{"formula": "clean (-111) face of HfO2 in the monoclinic phase", "case": "surface Hf atom (bonded to 6 O, and to F of the adsorbate; 0.9 Å below the adsorbate-free surface's top heavy atom; one of 3 alike) beside reacted F2 (split into 2 × F (on Hf)), surface coverage 0.76 nm⁻²", "xc": "r2SCAN+rVV10", "remark": "other products may be lower", "shortest Hf–O bond length [angstrom]": 1.98, "length of the longest hafnium–oxygen bond [angstrom]": 2.25, "Hf–F(ads) bond length [angstrom]": 2.69}
{"formula": "product complex of the gas-phase abstraction Ni(tmeda)Cl2 + OH → Ni(CH3N(CH3)CH2CHN(CH3)CH3)Cl2 + H2O", "case": "doublet; tmeda: tetramethylethylenediamine", "xc": "ωB97X-V", "remark": "spin-contaminated", "C–H separation for the bond that undergoes scission in the reaction [angstrom]": 3.88, "Mayer bond index of the C-H bond that the reaction cleaves": 0.00, "separation of the oxygen and hydrogen atoms between which the reaction forms a bond [angstrom]": 0.97, "O-H MBO (bond formed on reaction)": 0.95}
{"formula": "HF-mediated Si–O bond hydrolysis in SiF3–OSiH3 (SiO2 cluster model) in water", "case": "3 extra explicit H2O, [etchant] = 1 M, associative pathway", "xc": "PBE0-D3(BJ)/SMD//B3LYP-D4", "remark": "this method missed its lab check", "fourth transition-state free energy with respect to infinitely separated reactants (silicon–oxygen bond cleavage, 25 °C) [kJ mol⁻¹]": 45.7, "free energy of the product complex with respect to the isolated reactants at 25 °C [kJ mol⁻¹]": 26.8}
{"formula": "reaction Mo(PF3)6* → Mo(PF3)5* + PF3* on Si-terminated tetragonal MoSi2(112) precovered with 15.7 Si per nm²", "case": "1.65 nm² of surface per periodic cell", "xc": "RPBE//rev-vdW-DF2", "remark": "this method puts whole depositions too far uphill; the surface itself rearranges; the layer rearranges into a lower form than its reference; the search may have missed a lower arrangement of the layer; the layer is metastable", "energy change of the surface reaction, each species adsorbed on its own [eV]": 0.34}
{"formula": "cubic Rh", "sg": "Fm-3m, #225", "case": "isolated 0.22 nm thick (111) slab, 1 ML thick", "xc": "PBEsol on rescaled r2SCAN geometries", "max. site magnetic moment [Bohr magnetons]": 1.20, "signed sum of atomic magnetic moments in the 1-atom cell [Bohr magnetons]": 1.20}
{"formula": "H at the Σ3 (110) twist grain boundary in bcc Mo", "case": "interstitial, 4.75 solute atoms per nm²", "xc": "r2SCAN + Landauer transport", "remark": "this method missed its lab check on pure metals' clean boundaries; may not be converged", "impurity-induced excess boundary resistance (resistance × area) [fΩ m²]": 0.101, "specific resistance (resistance × area) [fΩ m²]": 0.860, "mean electron reflectance [%]": 49.9, "Landauer conductance divided by cross-sectional area [×10¹⁵ S/m²]": 0.5798}
{"formula": "V_O + 2 N (replacing 2 O beside the vacancy) near the a-InGaZnO4/a-SiO2 interface (model no. 2)", "case": "0.4 Å from interface 1 on the amorphous SiO2 side", "xc": "DFT (r2SCAN)", "remark": "one site in one model; includes a wider rearrangement of the stack; not checked against measurements", "reaction energy of passivation referenced to N2 and O2 molecules (exothermic < 0), Fermi level at amorphous InGaZnO4 mid-gap [eV]": 7.15}
{"formula": "H-terminated Si0.5Ge0.5(001)-(2×1) apart from the reaction site, pseudomorphically strained to Si (−2.0%)", "case": "reaction Si2H6(g) → SiH3* + SiH3* (dissociative adsorption) at the two atoms of one dimer (bare Ge and bare Ge), cell cross-section 2.36 nm² parallel to the surface", "xc": "transition-state theory on HSE06-D3(BJ)//r2SCAN+rVV10", "remark": "r2SCAN+rVV10 missed its lab check on barriers; one random arrangement of the alloy", "log10 r (r in s⁻¹ per free site), from the gas phase at 1 Torr and 400 °C": 2.7, "log10 r (r in s⁻¹ per free site), from the gas phase at 1 Torr and 600 °C": 2.5, "log10 r (r in s⁻¹ per free site), from the gas phase at 1 Torr and 800 °C": 2.4, "log10 r (r in s⁻¹ per free site), from the gas phase at 1 Torr and 1000 °C": 2.3, "log k (base 10, s⁻¹) referenced to the adsorbed state, T = 400 °C": 8.7, "log k (base 10, s⁻¹) referenced to the adsorbed state, T = 600 °C": 9.4}
{"formula": "cubic GaLi2Pd", "sg": "F-43m, #216", "xc": "DFT (r2SCAN)", "remark": "not checked against measurements", "G/A (ballistic) across (001) [×10¹⁵ S/m²]": 0.935, "G/A (ballistic) across (110) [×10¹⁵ S/m²]": 0.887, "G/A (ballistic) across (111) [×10¹⁵ S/m²]": 0.903, "ballistic conductance per area, mean over all planes [×10¹⁵ S/m²]": 0.907}
{"formula": "cubic Cu", "sg": "Fm-3m, #225", "case": "brittle cleavage along a (111) sheet of Au solutes occupying Cu lattice sites, 4.52 Au atoms/nm² (1 per 4 primitive surface cells), charge-neutral supercell, cleaved between atomic layers 2.06 Å apart", "xc": "RPBE on rescaled r2SCAN geometries", "remark": "not checked against measurements", "relaxed W_sep (total for the two surfaces) [J/m^2]": 1.885}
{"formula": "interstitial zirconium within the layer of free-standing single-layer 1T-ZrS2", "xc": "r2SCAN+rVV10", "remark": "a further charge may be stable", "equilibrium charge state at midgap [e]": 2}
{"formula": "baddeleyite-type TiO2 with 6 Hf for Ti in 8 formula units", "case": "one special quasirandom structure, stress-free, space group P1", "xc": "r2SCAN+rVV10", "remark": "not checked against measurements; the baddeleyite-type cell's phonons weren't tested", "average Ti bond length [angstrom]": 2.020, "effective co-ordination number of titanium": 6.2, "average Hf bond length [angstrom]": 2.116, "effective co-ordination number of hafnium": 6.8}